## Zn(0001) coating on wurtzite-type GaN(11−20)
r²SCAN+rVV10 results
interface distance d_int: 2.26 angstrom

## Zn(0001) coating on HfO2(210) (polar orthorhombic hafnia type)
r²SCAN+rVV10 results
interface distance d_int: 2.16 angstrom

## Cu(111) coating on TaN(001) (rock salt type)
r²SCAN+rVV10 results
interface distance d_int: 2.29 angstrom

## Cu(001) coating on bixbyite-type Y2O3(110)
r²SCAN+rVV10 results
interface distance d_int: 2.09 angstrom

## Fe(110) coating on berlinite-type GaPO4(01−12)
r²SCAN+rVV10 results
interface distance d_int: 1.20 angstrom

## Cr(110) on LaAlO3(11−20) (rhombohedral perovskite structure)
r²SCAN+rVV10 results
interface distance d_int: 1.48 angstrom

## Ir(111) coating on Al-terminated 312 MAX-type Ti3AlC2(0001)
r²SCAN+rVV10 results
interface distance d_int: 1.97 angstrom

## Pd(111) coating on Zr-terminated aluminium diboride-type ZrB2(0001)
r²SCAN+rVV10 results
interface distance d_int: 2.29 angstrom